Calculated properties

## 4H-SiC(0001), with one H on each top Si atom, butanethiol adsorbed, 0.98 nm² cell
r²SCAN+rVV10 results
remark: on the hexagonally stacked one of this polytype's two terraces
shortest H–H distance between the molecule and the surface: 2.28 Å
net molecular charge in the adsorbed state (Bader partitioning): -0.01 e

## amorphous SiO2 with 4.1 OH per nm², H2 adsorbed on a full inhibitor layer of 2,2,6,6-tetramethyl-3,5-heptanedione (enol) (bound by Hthd + OH* → C11H19O2* + H2O; 1.4 per nm²), 1.45 nm² cell
r²SCAN+rVV10 results
remark: one patch of a glass that a learned potential made; the reference surface relaxed to a lower form; the slab has a lower form
shortest H–H distance between the molecule and the surface: 2.37 Å
net molecular charge in the adsorbed state (Bader partitioning): 0.00 e

## a-HfO2 (6.7 OH/nm²), (cyclopentadienyl)tris(dimethylamido)hafnium adsorbed on a full inhibitor layer of pivalic acid (bound by tBuCOOH + OH* → C5H9O2* + H2O; 3.3 per nm²), less one molecule per cell,, surface cell area 1.19 nm²
r²SCAN+rVV10 results
remark: one patch of a glass that a learned potential made
shortest H–H distance between the molecule and the surface: 1.99 Å
Hf height of the precursor above the pristine layer's top heavy atom: -0.5 Å
net molecular charge in the adsorbed state (Bader partitioning): 0.01 e

## AlN(0001) slab in which three of every four top aluminum atoms carry NH2 and the fourth carries NH3, bis(tert-butylimido)bis(dimethylamido)molybdenum adsorbed, surface cell area 1.00 nm²
r²SCAN+rVV10 results
remark: crowded by its periodic images; the polar slab has an unscreened field
shortest H–H distance between the molecule and the surface: 2.16 Å
net molecular charge in the adsorbed state (Bader partitioning): -0.01 e